Formula & Space group & System & Functional & Remark & ΔE_sub [eV] \\
\hline
Ta2PdSe6 & C2/m & substitutional P impurity at the Se site (PSe) (site 2 of 3), substitution level 1/18 & r²SCAN+rVV10 & doubtful: it includes the strain energy of another functional's geometry & 1.39 \\
Hf2Ti2BiSb & I4mm & substitutional Cd impurity at the Sb site (CdSb), substitution level 1/5 & r2SCAN & - & 2.03 \\
Ti3MoGa2 & P4/mmm & substitutional In impurity at the Ga site (InGa), substitution level 1/8 & r²SCAN+SOC & - & 0.70 \\
Ba5Co5O14 & P-3m1 & C substituting for O (site 1 of 3), 1 in 14 & r²SCAN+rVV10 & - & 6.12 \\
PdNi2B & Cmcm & substitutional Cl impurity at the B site (ClB), substitution level 1/6 & vdW-DF-cx & doubtful: it includes the strain energy of another functional's geometry & 2.51 \\
Hf4Se7Te & P3m1 & substitutional Cl impurity at the Se site (ClSe) (site 4 of 7), substitution level 1/21 & rev-vdW-DF2 & - & -0.54 \\
MgNiZn11 & P-1 & substitutional Ga impurity at the Zn site (GaZn) (next to 10 Zn), substitution level 1/22 & BEEF-vdW & - & 0.21 \\
LaFBrI & R3m & substitutional Cl impurity at the I site (ClI), substitution level 1/7 & r²SCAN+D3(BJ) & - & -0.92 \\
chalcopyrite CuGaS2 & I-42d & Re substituting for Ga, 1 in 8 & r2SCAN & doubtful: two programs disagree under PBEsol & 3.07 \\
Cr3PdN & R-3m & substitutional Cu impurity at the Pd site (CuPd), substitution level 1/7 & r2SCAN & doubtful: it includes the strain energy of another functional's geometry & -1.14 \\
wurtzite-derived Zn2PN3 & - & substitutional Se impurity at the N site (SeN) (next to 1 P), substitution level 1/18 & vdW-DF-C09 & doubtful: it includes the strain energy of another functional's geometry & 4.46 \\
TiV2Pt9 & P4/mmm & substitutional Ta impurity at the vanadium site (Ta_V), substitution level 1/8 & PBEsol & - & -0.87 \\
Ga5AlPSb5 & P1 & substitutional As impurity at the Sb site (AsSb) (site 5 of 5), substitution level 1/10 & r2SCAN & - & -0.59 \\
Ca2Ga2O5 & Ima2 & substitutional Cd impurity at the Ca site (CdCa), substitution level 1/8 & r2SCAN & - & 4.36 \\
Ag2TeI6 & - & substitutional Sb impurity at the Te site (SbTe) in a sheet, substitution level 1/4 & PBEsol & - & -0.47 \\
Cu2HgSnTe4 & I-42m & substitutional Mo impurity at the Sn site (MoSn), substitution level 1/4 & vdW-DF3-opt2 & doubtful: it includes the strain energy of another functional's geometry & 1.79 \\
triiron aluminide (Fe3Al) & P4/mmm & substitutional Ni impurity at the Fe site (NiFe) (next to 2 Al and 12 Fe), substitution level 1/24 & r2SCAN & - & 0.24 \\
NiAs-type titanium(II) selenide & - & substitutional I impurity at the Se site (ISe), substitution level 1/18 & HSE06 & - & 2.57 \\
Si7C & Pm & substitutional Mg impurity at the Si site (MgSi) (site 2 of 7), substitution level 1/28 & SevenNet-0 (machine-learned potential) & - & 0.59 \\
AgCd2TlS4 & I-42m & substitutional Cl impurity at the S site (ClS), substitution level 1/16 & HSE06 & doubtful: it includes the strain energy of another functional's geometry & 0.01 \\
Hf2S2SeTe & Pm & substitutional Y impurity at the Hf site (YHf) (next to 2 S, 2 Se and 2 Te), substitution level 1/8 & PBEsol & doubtful: it includes the strain energy of another functional's geometry & -0.38 \\
Nb2Mn3Rh & P63/mmc & Ru substituting for Rh, 1 in 6 & r2SCAN & - & 0.35 \\
Sn2Si5 & C2/m & Bi substituting for Si (site 2 of 5), 1 in 30 & PBEsol & - & 0.61 \\
Pb3SnS2Se2 & Pmm2 & substitutional As impurity at the Se site (AsSe) (next to 6 Pb), substitution level 1/8 & r²SCAN+SOC & doubtful: it includes the strain energy of another functional's geometry & 1.57 \\